Q: What does B2GP-PLYP-D3(BJ)//ωB97X-D3(BJ) give for the gas-phase ion-pair formation e⁻ + WO2H(OiPr) → WO2(OiPr)⁺ + H⁻ + e⁻ (remark: not checked against measurements)?
A: The thermochemical threshold at 0 K is 11.23 eV.

Task: estimate the binary-encounter-Bethe (BEB) theory on Hartree-Fock orbitals with an ωB97M-V threshold result for gaseous Y(MeCp)2 (name: bis(methylcyclopentadienyl)yttrium) (remark: not checked against measurements; Hartree-Fock's electronic state may differ from DFT's).
Answer: Maxwell-averaged electron ionisation rate coefficient ⟨σv⟩ at T_e = 2 eV 6.5e-15 m³/s, Maxwell-averaged electron ionisation rate coefficient ⟨σv⟩ at T_e = 3 eV 2.2e-14 m³/s, Maxwell-averaged electron ionisation rate coefficient ⟨σv⟩ at T_e = 5 eV 7.7e-14 m³/s and Maxwell-averaged electron ionisation rate coefficient ⟨σv⟩ at T_e = 10 eV 2.7e-13 m³/s

Q: What does PBE0-D3(BJ) give for the gas-phase reaction La(NH2)3 → La(NH2)2 + NH2?
A: The La-N internuclear distance to the outgoing ligand in the undissociated reactant is 2.278 Å, the total bond order to the leaving ligand (Wiberg-Mayer analysis) is 1.04, the relaxed stretching force constant of the bond being broken is 187 N/m, the Q_Bader(L), L = leaving ligand, reactant geometry is -0.69 e and the D_e (frozen fragment geometries) is 394 kJ/mol.

Q: What does HSE06//r2SCAN+rVV10 give for hydroxylated bixbyite In2O3(111), with 3.4 bridging OH per nm², after replacing 2.3 OH per nm² by Cl (1.78 nm² cell)?
A: The E_v of the slab relative to E_vac is -7.77 eV and the CBM of the slab vs. vacuum is -4.95 eV.

Q: What does r2SCAN+rVV10 give for a free-standing (010) film of 6 cation layers cut from monoclinic (P21/c) ZrO2 (with 4 H2O taken up on each face per 27 Å² cell) (remark: the same calculation in HSE06 missed its lab check; some molecules are loosely bound and turn easily; sensitive to the arrangement of H; the k-mesh can miss a band edge)?
A: The mean bulk-based ionization potential (IP) of the top and bottom surfaces is 6.87 eV.

Q: What does ωB97M-V//r2SCAN+rVV10 give for the reaction O-H* + AlMe3 → O-AlMe2* + CH4 (first ligand exchange) on hydroxylated alpha-Al2O3 (0001) surface with 15.3 bridging OH groups per square nanometre (1.37 nm² cell) (remark: not checked against measurements)?
A: The adsorption energy before reaction (negative if bound) is -1.71 eV, the ΔE_rxn from the separated reactants to the separated products is -2.53 eV, the E_rxn with the gaseous product still adsorbed, relative to the separated reactants is -2.77 eV and the desorption energy of the gaseous product is 0.24 eV.

Q: What does PBEsol + Landauer transport give for the Σ83 (119)[1-10] symmetric tilt grain boundary in fcc Al (remark: the same calculation in r2SCAN missed its lab check)?
A: The resistance-area product is 0.266 fΩ m², the ⟨R⟩, average electron reflection probability is 29.0 % and the area-normalized Landauer conductance is 1.091 ×10¹⁵ S/m².

Task: estimate the RPBE on r2SCAN geometries result for Cu_Ti substitutional defect in amorphous Ru50Ti50 (mean over sites) (remark: not checked against measurements; a learned potential made the glass; only 1 site gave a value).
Answer: substitution energy relative to bulk Cu and bulk Ti 0.97 eV

Q: What does ωB97M-V//ωB97X-D3(BJ) give for the gas-phase dissociative ionization e⁻ + SH(NEt2) → S(NEt2)⁺ + H + 2 e⁻ (remark: not checked against measurements)?
A: The thermochemical threshold at 0 K is 10.33 eV.

Q: What does harmonic transition-state theory on RPBE//rev-vdW-DF2 give for the elementary step SiF2I* + * → SiFI* + F* on NbSi2(10-12) with Si termination?
A: The log10 k_f(200 °C) in s⁻¹ is 6.2, the log10 k_f(300 °C) in s⁻¹ is 7.3, the log10 k_f(400 °C) in s⁻¹ is 8.1 and the log10(k_rev/s⁻¹) at 300 °C, per site at unit coverages is 10.7.

Q: What does RPBE on r2SCAN+rVV10 geometries give for Ti adatom on freestanding h-BN monolayer with a one-ring, six-atom pore, 6 rim atoms each bonded to one H (remark: the same calculation in r2SCAN+rVV10 missed its lab check; an electronic state is unsure)?
A: The energy of the transition state for crossing the sheet, with the free atom as zero is -0.12 eV and the transition-state energy for passing through the sheet, relative to an adatom on the pristine sheet is 0.25 eV.

Task: estimate the r2SCAN+rVV10 result for perovskite-type SrTiO3 co-doped on the Ti sublattice with 1 Sc and 1 Nb per 8 formula units (lowest arrangement found, stress-free, space group P1, pseudocubic axes a ≤ b ≤ c) (remark: this method missed its lab check; functionals give different space groups; the cell is polar, so this may be a frozen ferroelectric's response; omits the quantum motion that keeps real SrTiO3 non-polar).
Answer: soft-mode frequency (E ∥ a) 134 cm-1, soft-mode frequency along the b axis 44 cm-1, soft-mode frequency (E ∥ c) 44 cm-1, a-axis soft-mode contribution normalized to the a-axis ionic dielectric constant 0.26, ratio of the soft-mode dielectric strength to the ionic permittivity along b 0.13 and Δε_soft/ε_ion along c 0.11